Calculated properties

With r²SCAN, we obtain for the (101) facet of tetragonal Sr2La4Sn3O2 [I4/mmm] (thickness t = 14.5 Å) a mean distance to the nearest neighbour of 2.734 Å, a distance between the film's outermost nuclei of 13.62 Å and a shortest distance between two atoms of 2.445 Å.